crystal; space group; case; method; remark; DOS near EF (about ±0.4 eV) [states/eV per atom]
CaTaPd6; P4/mmm; neutral H interstitial, 32-atom cell; GGA-PBEsol; doubtful; 0.234